A neutral zinc vacancy defect in tetragonal magnesium beryllium zinc oxide MgBeZn2O4 in I-42m (40-atom supercell, referenced to the pure elements) was studied in DFT-PBEsol, where its formation energy equals 5.6 eV. Within hybrid DFT (HSE06), Ca3FeN3 in Cmcm is found to have a calculated band gap of 1.1 eV. Lithium incorporated on the nickel sublattice (site 3 of 3) in tetragonal Fe-Ni compound FeNi6 in I4/mmm (dopant: Li, 16.7%) was studied in DFT-PBEsol, where its density of states within about 0.4 eV of the Fermi level equals 1.193 states/eV per atom, its spin polarisation near the Fermi level equals -46.25 %, its net spin moment of the cell equals 5.196 μB and its largest spin moment on one atom equals 2.572 μB. A neutral Pt vacancy in Mo9Pt2Ag in P2/m (24-atom cell, from the pure elements) was studied in PET-OMat-S (machine-learned potential), where its formation energy equals 3.7 eV. The (11-20) surface of rhombohedral hafnium indium selenide HfInSe2 in R3m (3.6 Å thick film) was studied in DFT-PBEsol, where its mean distance to the nearest neighbour equals 2.695 Å, its distance between the film's outermost nuclei equals 2.712 Å and its shortest distance between two atoms equals 2.551 Å. The (100) surface of tetragonal Co-Cu-Al compound CoCu5Al in I4mm (6.5 Å thick film) was studied in hybrid DFT (HSE06), where its calculated band gap equals 0.0 eV. Bismuth incorporated on the antimony sublattice in monoclinic BaAgSbSe3 in P2_1/m (sublattice concentration 1/4) was studied in SevenNet-0 (machine-learned potential), where its substitution energy equals -0.4 eV. Within DFT (LDA), bromine incorporated on the oxygen sublattice in rutile TiO2 (dopant: Br, 12.5%) (remark: doubtful) is found to have a net spin moment of the cell of 0.049 μB and a largest spin moment on one atom of 0.016 μB. Fe2Si8As3P5 in P1 was studied in hybrid DFT (HSE06), where its calculated band gap equals 1.8 eV. Within DFT-PBEsol, the (0001) surface of BaAu3Bi3 in P63/m (12.0 Å film) is found to have a mean distance to the nearest neighbour of 2.871 Å, a distance between the film's outermost nuclei of 9.902 Å and a shortest distance between two atoms of 2.732 Å. The (110) surface of tetragonal Mn-Co-Ni compound Mn3Co5Ni2 in P4/mmm (6.9 Å thick film) was studied in BEEF-vdW (remark: not the ground state), where its density of states within about 0.2 eV of the Fermi level equals 1.072 states/eV per atom, its spin polarisation near the Fermi level equals -49.25 % and its largest spin moment on one atom equals 3.868 μB. orthorhombic ordered Cd0.25Hg0.75S0.75Se0.25 in Amm2 was studied in MS2, where its formation energy equals -0.2 eV/atom. Within PBEsol+DMFT, iron incorporated on the cadmium sublattice in wurtzite CdS in P6_3mc (sublattice concentration 1/18) is found to have a largest lasting moment of a d shell in the paramagnet of 3.824 μB and a largest instantaneous moment of a d shell of 3.852 μB. Mg substituting for Ca in CaNbPd6 in P4/mmm (1 in 4) was studied in DFT (r2SCAN), where its lattice constant a equals 3.983 Å, its lattice constant c equals 8.018 Å, its mean distance from the doped site to its 12 nearest neighbours equals 2.838 Å and its change in volume per atom equals -1.346 %. Within DFT (r2SCAN), Li substituting for Zn in MgZnGa in P-6m2 (1 in 12) is found to have a lattice constant a of 4.315 Å, a lattice constant c of 3.242 Å and a change in volume per atom of 0.102 %. Within DFT (LDA), the (100) surface of tetragonal rubidium calcium chloride RbCaCl3 in P4/mbm (11.0 Å thick film) (remark: doubtful: it includes the strain energy of another functional's geometry) is found to have a surface energy of 0.3 J/m2.